Simulation summary

## RaSr2Cd6As6 (space group P-31m, trigonal)
DFT-r2SCAN results
volume: 27.0 A^3/atom

## Co3TlInO8 (space group Cm, monoclinic)
DFT-PBEsol results
electronic density of states near the Fermi level (within about 0.4 eV): 0.654 states/eV per atom
electron spin polarization in an energy window around E_F: -28.43 %
arithmetic mean of the Voigt and Reuss shear moduli: 63.12 GPa
E_Hill: 169.0 GPa
frequency of the highest optical mode at Γ in the computed cell: 650.4 1/cm
highest spin moment of any atom: 0.336 μB